First-principles data

[r²SCAN] Ge1 Mo6 Pt1 (Pm3̄, #200): imaginary part of the interband dielectric function at 0.5 eV = 105, imaginary part of the interband dielectric function at 0.75 eV = 75, imaginary part of the interband dielectric function at 1 eV = 74, imaginary part of the interband dielectric function at 1.25 eV = 48, imaginary part of the interband dielectric function at 1.5 eV = 49, imaginary part of the interband dielectric function at 2 eV = 43
[r²SCAN] Ni4 Pt1 Rh4 (I4/mmm, #139): imaginary part of the interband dielectric function at 0.5 eV = 172, imaginary part of the interband dielectric function at 0.75 eV = 84, imaginary part of the interband dielectric function at 1 eV = 58, imaginary part of the interband dielectric function at 1.25 eV = 48, imaginary part of the interband dielectric function at 1.5 eV = 40, imaginary part of the interband dielectric function at 2 eV = 29
[r²SCAN+rVV10] Bi2 Cu1 Sr1 (P4/nmm, #129): imaginary part of the interband dielectric function at 0.5 eV = 74, imaginary part of the interband dielectric function at 0.75 eV = 32, imaginary part of the interband dielectric function at 1 eV = 14, imaginary part of the interband dielectric function at 1.25 eV = 4.8, imaginary part of the interband dielectric function at 1.5 eV = 2.9, imaginary part of the interband dielectric function at 2 eV = 3.0
[r²SCAN] Gd2 Ge3 Zn6 (P6̄2m, #189): imaginary part of the interband dielectric function at 3 eV = 25, imaginary part of the interband dielectric function at 5 eV = 8.5
[r²SCAN] Ba1 Ge1 Pt1 Zn2 (I4mm, #107): imaginary part of the interband dielectric function at 0.5 eV = 18, imaginary part of the interband dielectric function at 0.75 eV = 29, imaginary part of the interband dielectric function at 1 eV = 27, imaginary part of the interband dielectric function at 1.25 eV = 22, imaginary part of the interband dielectric function at 1.5 eV = 25, imaginary part of the interband dielectric function at 2 eV = 23
[r²SCAN] Hf1 Rh6 Zr5 (C2/m, #12): imaginary part of the interband dielectric function at 0.5 eV = 49, imaginary part of the interband dielectric function at 0.75 eV = 41, imaginary part of the interband dielectric function at 1 eV = 32, imaginary part of the interband dielectric function at 1.25 eV = 28, imaginary part of the interband dielectric function at 1.5 eV = 26, imaginary part of the interband dielectric function at 2 eV = 22
[r²SCAN] NbAuZn2 (P4/mmm): imaginary part of the interband dielectric function at 0.5 eV = 51, imaginary part of the interband dielectric function at 0.75 eV = 37, imaginary part of the interband dielectric function at 1 eV = 34, imaginary part of the interband dielectric function at 1.25 eV = 24, imaginary part of the interband dielectric function at 1.5 eV = 22, imaginary part of the interband dielectric function at 2 eV = 16
[r²SCAN+rVV10] Bi2Sn5S8 (P-3m1): imaginary part of the interband dielectric function at 3 eV = 24, imaginary part of the interband dielectric function at 5 eV = 6.8
[r²SCAN] Co3 La1 Si2 (Imma, #74): imaginary part of the interband dielectric function at 3 eV = 12, imaginary part of the interband dielectric function at 5 eV = 11
[r²SCAN] CaPd6Sn (P-6m2): imaginary part of the interband dielectric function at 3 eV = 8.7, imaginary part of the interband dielectric function at 5 eV = 5.9
[r²SCAN] Ga2 Ru3 Y5 (I2₁3, #199): imaginary part of the interband dielectric function at 3 eV = 18, imaginary part of the interband dielectric function at 5 eV = 6.6
[r²SCAN] La1 P1 Pd1 (P6₃/mmc, #194): imaginary part of the interband dielectric function at 3 eV = 13, imaginary part of the interband dielectric function at 5 eV = 9.1
[r²SCAN] La2 Pd9 Sn4 (P3̄m1, #164): imaginary part of the interband dielectric function at 3 eV = 8.6, imaginary part of the interband dielectric function at 5 eV = 6.6
[r²SCAN] Y2Cu2Zn15 (R-3m): imaginary part of the interband dielectric function at 3 eV = 19, imaginary part of the interband dielectric function at 5 eV = 6.4
[r²SCAN] Ag5 In1 Mg4 (P4/mmm, #123): imaginary part of the interband dielectric function at 0.5 eV = 87, imaginary part of the interband dielectric function at 0.75 eV = 26, imaginary part of the interband dielectric function at 1 eV = 14, imaginary part of the interband dielectric function at 1.25 eV = 13, imaginary part of the interband dielectric function at 1.5 eV = 17, imaginary part of the interband dielectric function at 2 eV = 21
[r²SCAN] Cu4 Zn5 Zr1 (P4/mmm, #123): imaginary part of the interband dielectric function at 0.5 eV = 114, imaginary part of the interband dielectric function at 0.75 eV = 67, imaginary part of the interband dielectric function at 1 eV = 34, imaginary part of the interband dielectric function at 1.25 eV = 17, imaginary part of the interband dielectric function at 1.5 eV = 9.4, imaginary part of the interband dielectric function at 2 eV = 5.9